{"compound": "C2I4O2Pt2", "space_group": "C2/c, monoclinic", "system": "+1.6% (010) biaxial strain", "method": "r2SCAN+D3(BJ)", "remark": "doubtful", "hole mass (harmonic mean over directions) [m_e]": 1.886}
{"compound": "RhYLiSb", "space_group": "F-43m, cubic", "method": "r2SCAN+SOC", "hole mass (harmonic mean over directions) [m_e]": 0.263}
{"compound": "Ge2SSe", "space_group": "Pmn21, orthorhombic", "method": "r2SCAN+rVV10", "hole mass (harmonic mean over directions) [m_e]": 0.353}
{"compound": "ZrNaPO5", "space_group": "C2/c, monoclinic", "method": "LDA", "remark": "doubtful", "hole mass (harmonic mean over directions) [m_e]": 0.861}
{"compound": "monoclinic Cu2SiS3", "system": "shear strain of +5.4% between the [100] and [010] directions", "method": "r2SCAN", "hole mass (harmonic mean over directions) [m_e]": 0.736, "energy relative to the unstrained cell [meV/atom]": 6.787, "shear stress [GPa]": 2.298}
{"compound": "ZnS", "space_group": "P3m1", "system": "-0.8% biaxial strain in the (11-20) plane", "measured": "unstrained ZnS (phase not stated): hole mass = 0.57 m_e (weighted average)", "method": "PBEsol", "hole mass (harmonic mean over directions) [m_e]": 0.394, "energy relative to the unstrained cell [meV/atom]": 1.315, "mean in-plane stress, positive in tension [GPa]": -1.161}
{"compound": "ScY3La2O9", "space_group": "P3m1, trigonal", "method": "MS1", "hole mass (harmonic mean over directions) [m_e]": 2.713}
{"compound": "C54H58Si2", "space_group": "P-1", "method": "rVV10", "remark": "doubtful", "hole mass (harmonic mean over directions) [m_e]": 1.626}
{"compound": "ZrScNO2", "space_group": "Imma, orthorhombic", "method": "SCAN", "hole mass (harmonic mean over directions) [m_e]": 0.350}
{"compound": "zinc gallium oxide spinel", "method": "GLLB-SC", "hole mass (harmonic mean over directions) [m_e]": 1.543}
{"compound": "AsSBr", "space_group": "P-1, triclinic", "method": "rVV10", "remark": "doubtful: the cells may differ in a second way, such as a distortion that only some of them made, so their differences needn't come from the stated change", "hole mass (harmonic mean over directions) [m_e]": 1.005}
{"compound": "Cd3STe2", "space_group": "Imm2, orthorhombic", "system": "-2% (001) biaxial strain", "method": "WC", "remark": "doubtful", "hole mass (harmonic mean over directions) [m_e]": 0.152}